DFT results

According to r2SCAN+rVV10, Bi(0001) bonded to LaInO₃(001) (orthorhombic perovskite type) has an interfacial distance of 2.41 angstrom.
At the r2SCAN+rVV10 with HSE06 band edges level, the tetragonal TiAl₃(101)/hexagonal ZnS(101̄0) [4H polytype] interface (remark: this method failed a lab check: a barrier's change between two metals on one substrate) shows a φ_Bn of 1.22 eV and a φ_Bp of 2.22 eV.
According to r2SCAN+rVV10, SiC(110) [F4̄3m] covered by orthorhombic HfGe₂(010) (remark: this method failed a lab check: work of separation) has a work of interfacial separation of 2.45 J/m².
At the dielectric-dependent PBE0 level, amorphous Tb0.8Mg0.2O1.4 on GaN (remark: a learned potential made the glass; 4f levels left out) shows a calculated forbidden gap width of the dielectric of 5.451 eV.
At the r2SCAN+rVV10 level, P4/nmm LaCuOSe(101) on P4/mmm Ca3BN3(110) shows a work of interfacial separation of 0.97 J/m², a shortest film–substrate distance of 1.93 angstrom and an interfacial dipole energy of 0.17 eV.
According to r2SCAN with HSE06 band edges, crystalline Ti3Os on amorphous HfO2 with 7 O/nm² between them (remark: a learned potential made the glass; doubtful) has a φ_Bp of 4.06 eV.
According to r2SCAN+rVV10 with HSE06 band edges, the monoclinic CuAl(112̄)/cubic ZrO₂(110) interface (remark: this method failed a lab check: a barrier's change between two metals on one substrate) has a φ_Bn of 0.36 eV and a φ_Bp of 4.64 eV.
According to r2SCAN+rVV10, Au(001) bonded to LaGaO₃(120) (orthorhombic perovskite type) (remark: this method failed a lab check: a work of adhesion's change between two substrates) has a work of separation (WoS) of 0.93 J/m², a min(W_sep, 2γ_metal) of 0.93 J/m² and a contact angle (CA) of 110 degrees.
At the r2SCAN level, a film of VPd₂ on α-Ga₂O₃(0001) shows an interface energy of 1.36 J/m².
At the r2SCAN+rVV10 with HSE06 band edges level, P-6m2 MoP(10-10) on P42/mnm MgSb2O6(100) (remark: this method failed a lab check: a barrier's change between two metals on one substrate) shows a φ_Bn of 0.00 eV and a φ_Bp of 3.27 eV.
At the r2SCAN+rVV10 level, orthorhombic GdGaO₃(110) covered by hexagonal Ta₄AlC₃(0001) (remark: this method failed a lab check: work of separation) shows a work of interfacial separation of 2.59 J/m².
At the r2SCAN+rVV10 with HSE06 band edges level, the tetragonal TiAl(101)/rhombohedral BiAlO₃(112̄0) interface (remark: this method failed a lab check: a barrier's change between two metals on one substrate) shows a φ_Bp of 2.86 eV.
According to r2SCAN+rVV10 with HSE06 band edges, a film of cubic NiO(100) on tetragonal RbN₃(112) has a hole barrier from NiO into RbN₃ of 0.95 eV and an electron barrier from RbN₃ into NiO of 0.02 eV.
According to r2SCAN+rVV10, monolayer InSe on ZrTe2 has an unrelaxed separation energy per unit area of 0.279 J/m², an interlayer distance of 3.222 angstrom, a contact work function of 5.051 eV and a vacuum level shift on adding the 2D layer of -0.016 eV.
At the r2SCAN level, Ni alloyed with B (T = 500 K) shows a grain boundary segregation free energy of -1.625 eV, a most negative segregation energy of -1.828 eV and a ΔV per solute atom of 8.057 Å^3.
According to r2SCAN, a film of Ta₃Si on a-HfO₂ (remark: a learned potential made the glass; this method failed a lab check: effective work function on HfO₂) has an EWF of 3.812 eV.
At the r2SCAN level, largely disordered Hf3Pt on amorphous Al2O3 with 7 O/nm² between them (remark: a learned potential made the glass) shows a work function Φ of the detached electrode of 3.725 eV.
According to r2SCAN with HSE06 band edges, crystalline MoC on amorphous Al2O3 with 4.5 O/nm² between them (remark: a learned potential made the glass; doubtful) has a φ_Bp of 3.67 eV.
At the r2SCAN with HSE06 band edges level, a film of crystalline Mg₃Zr on a-Al₂O₃, interfacial oxygen 7 nm⁻² (remark: a learned potential made the glass; doubtful) shows a φ_Bp of 5.201 eV.
According to r2SCAN+rVV10, Na(110) on GaN(10−10) (wurtzite structure) (remark: this method failed its lab check) has a work of separation (WoS) of 1.07 J/m², a min(W_sep, 2γ_metal) of 0.53 J/m² and a contact angle (CA) of 0 degrees.
At the r2SCAN+rVV10 with HSE06 band edges level, a film of orthorhombic GeF₂(100) on tetragonal ZrO₂(001) shows a hole barrier from GeF₂ into ZrO₂ of 2.30 eV and an electron barrier from ZrO₂ into GeF₂ of 1.75 eV.
At the r2SCAN+rVV10 level, a film of rhombohedral Ga₂O₃(011̄2) on rhombohedral Al₂O₃(011̄2), coincidence cell 2 (remark: this method missed its lab check) shows a hole barrier from Ga₂O₃ into Al₂O₃ of 0.28 eV and an electron barrier from Al₂O₃ into Ga₂O₃ of -3.38 eV. In the lab, the interface of Al2O3 with Ga2O3 shows a conduction band offset of 3.16 eV (Al2O3's edge is the higher, sputtered Al2O3, type II, XPS and REELS gaps). In the lab, the interface of Ga2O3 with Al2O3 shows a valence band offset of 0.07 eV (Ga2O3's edge is the higher, film, ALD Al2O3, type I, error 0.20 eV, XPS).
According to r2SCAN+rVV10 with HSE06 band edges, a film of tetragonal SnF₄(001) on rhombohedral InSe(0001) has a hole barrier from SnF₄ into InSe of -5.43 eV and an electron barrier from InSe into SnF₄ of -1.01 eV.
According to r2SCAN+rVV10, cubic Cu(111) covered by hexagonal Pm(0001) has a work of interfacial separation of 2.80 J/m², a shortest film–substrate distance of 2.70 angstrom and a contact potential V_c of -1.62 eV.
At the r2SCAN level, a film of YS on AlGaN₂(0001̄) shows an interface energy of 0.65 J/m².
At the r2SCAN+rVV10 level, orthorhombic InGaN₂(010) [wurtzite (10-10)] covered by hexagonal WSe₂(0001) shows a work of interfacial separation of 0.64 J/m², a shortest film–substrate distance of 2.97 angstrom and an interfacial dipole energy of -0.54 eV.
According to r2SCAN+rVV10 with HSE06 band edges, the tetragonal Ti₅Si₄(100)/monoclinic TaON(111̄) interface (remark: this method failed a lab check: a barrier's change between two metals on one substrate) has a φ_Bn of 0.61 eV and a φ_Bp of 2.47 eV.
According to r2SCAN+rVV10 with HSE06 band edges, a Mo(100) contact to ML ZrS₂ (remark: the sheet didn't stay whole; this method failed a lab check: a barrier's change between two contacts, against spectra) has a φ_Bn of 0.598 eV and a φ_Bp of 1.389 eV.
At the r2SCAN+rVV10 level, In(101) bonded to BaF₂(111) (fluorite type) (remark: this method failed a lab check: a work of adhesion's change between two substrates) shows a work of separation (WoS) of 0.33 J/m², a min(W_sep, 2γ_metal) of 0.33 J/m² and a contact angle (CA) of 111 degrees.
At the r2SCAN level, a film of Ni₂Si on Si(001), with As segregation shows an interface energy of 1.17 J/m².
At the r2SCAN+rVV10 level, hexagonal WSe₂(0001) covered by orthorhombic Ca₂Ge(100) shows a work of interfacial separation of 0.58 J/m², a shortest film–substrate distance of 2.93 angstrom and an interfacial dipole energy of -1.48 eV.
According to r2SCAN+rVV10, trigonal La₂O₃(0001) covered by hexagonal NiSb(0001) has a shortest film–substrate distance of 1.88 angstrom and an interfacial dipole energy of 1.75 eV.